Computed values

r2SCAN+U shifted to the HSE06 gap gives tetragonal MoNbSnO6 (P4_2nm, No. 102) a calculated onset above band gap of 0.03 eV, an onset of direct absorption at 10 per μm of 2.70 eV, a direct absorption at 589 nm of 0.88 per μm and an efficiency of an ideal solar cell 0.5 μm thick by direct absorption of 21.6 %.

r2SCAN+rVV10 predicts that monoclinic SnPdS3 (C2/m, No. 12) has a band centre from the valence band top (filled shells, S 3p) of -2.88 eV.

r²SCAN gives RbH2PO3Se (Cm) a mean Bader charge (Rb) of 0.86 e, a mean Bader charge (H) of 0.67 e, a mean Bader charge (P) of 2.95 e, a mean Bader charge (O) of -1.50 e and a mean Bader charge (Se) of -0.66 e.

r2SCAN+rVV10 gives monoclinic Np2URb3S6 (C2/m, No. 12) an energy of formation of -1.87 eV/atom.

r2SCAN+U gives triclinic V4MnMgO12 (P1, No. 1) an electron mass (at 17° from the normal to the ab plane) of 3.6 m_e, an electron mass (at 17° from [1−10]) of 8.4 m_e and an electron mass (at 27° from [110]) of 16 m_e.

r²SCAN predicts that orthorhombic Zn5CuY2 (Cmcm, No. 63) has a field gradient Vzz (Cu) of 4.18 ×10²¹ V/m², a field gradient's asymmetry (Cu) of 0.11, a quadrupole coupling size (Cu) of 22.2 MHz and a highest NQR line (Cu) of 11.1 MHz.

r²SCAN gives YMgAg (P-62m) an electrons per atom (filled shells, Y 4d) of 2.3, a band centre from the Fermi level (filled shells, Y 4d) of -1.53 eV, an electrons per atom (filled shells, Ag 4d) of 9.8 and a band centre from the Fermi level (filled shells, Ag 4d) of -5.34 eV.

r²SCAN gives tetragonal In3PdRh2 (P4/mmm, No. 123) an interband ε2 (0.5 eV) of 53, an interband ε2 (0.75 eV) of 42, an interband ε2 (1 eV) of 21, an interband ε2 (1.25 eV) of 14, an interband ε2 (1.5 eV) of 12 and an interband ε2 (2 eV) of 11.

r²SCAN predicts that tetragonal PtRh2Sc (P4/mmm, No. 123) has a bulk modulus of 211 GPa.

HSE gives orthorhombic Cs2TeCl (Cmcm, No. 63) a calculated band gap with spin-orbit coupling of 0.00 eV.

r2SCAN+rVV10 gives triclinic FeCdCl14 (P1, No. 1) an energy above hull of 96 meV/atom, a cohesive energy of 2.12 eV/atom and a density of 2.44 g/cm³.

r²SCAN predicts that cubic Laves phase Ir2Nd has a mean Bader basin volume (Nd) of 17.2 Å³ and a mean Bader basin volume (Ir) of 19.4 Å³.

r²SCAN gives Zr5CuIn4 (P4/mmm) an elastic constant (C11) of 167 GPa, an elastic constant (C12) of 60.3 GPa, an elastic constant (C13) of 82.5 GPa, an elastic constant (C33) of 151 GPa, an elastic constant (C44) of 70.4 GPa and an elastic constant (C66) of 38.3 GPa.

r2SCAN+rVV10 predicts that triclinic C4H5ON2Br (P-1, No. 2) has a quadrupole coupling size (Br) of 590 MHz and a highest NQR line (Br) of 295 MHz.

r²SCAN gives monoclinic Zn2AuCu2Ni2 (C2/m, No. 12) an energy of formation of -0.08 eV/atom.

r²SCAN predicts that rhombohedral KIO3 (R3, No. 146) has an energy of formation of -0.99 eV/atom. Experiment gives KIO3 (P1) a formation enthalpy of -501.4 kJ/mol (298 K).